Simulation summary

compound & space group & case & functional & remark & result \\
\hline
amorphous form of Ga$_2$O$_3$ & - & O atom (bonded to 3 Ga at 1.82 to 1.91 Å), defect-free, melt-quenched sample 6 & HSE06 on r²SCAN geometries & such values missed their lab check; a learned potential made the glass & ¹⁷O quadrupolar coupling constant C_Q 5.63 MHz \\
wurtzite AlN & P6$_3$mc & S dopant on a N site paired with a Sc dopant on an Al site, charge 0, spin 1/2, about Cs symmetry, nucleus: Sc with 4 N at 2.05 to 2.46 Å and 1 S at 2.39 Å, part of the defect and with the most spin & DD-PBE0 on HSE06 geometries & not checked against measurements & e²qQ/h of ⁴⁵Sc -21.5 MHz \\
amorphous 1:4:1 indium-gallium-zinc oxide & - & O atom (bonded to 3 Ga; to 3 Ga and 1 Zn without the defect; 2.86 Å from the defect) at interstitial H (charge -1; as a hydroxyl; nearest metals Ga at 2.4 Å, Zn at 2.5 Å, Ga at 2.8 Å, In at 2.8 Å and Zn at 3.0 Å) & LAK on r²SCAN geometries & such values missed their lab check; a learned potential made the glass; metals trap two of the electrons, and in HSE06 such forms are almost never as stable as charge +1 & ¹⁷O quadrupolar coupling constant C_Q 5.01 MHz \\
SiO2 on Si0.75Ge0.25(001) strained to Si & - & Si dangling bond (backed by two Si and one Ge, a centre of the Pb family) with added O near the interface, 0.9 Å into the Si0.75Ge0.25 from interface 1 & HISS & one site in one model; the site was built around H, so may be tight; a lower structure may be missing; the passivant also bonds to other atoms; includes a wider rearrangement of the stack; its rebonding leaves an atom further out short of a bond; not checked against measurements & energy released on binding a free O atom, with the defect in charge state 0 both before and after 7.55 eV; energy released on binding a free O atom, with the defect in charge state -1 both before and after 7.20 eV; energy cost of removing the bound O as a free atom with E$_F$ at mid-gap of Si$_{0.75}$Ge$_{0.25}$ 7.55 eV; E$_{bind}$(O) (isolated-atom reference, exothermic positive, E$_F$ = E$_{CBM}$ of Si$_{0.75}$Ge$_{0.25}$) 7.27 eV \\